{"formula": "HgNaH3", "sg": "Pm-3m", "xc": "DFT (PBE)", "N(E) within ~0.2 eV of EF [states/eV per atom]": 0.114}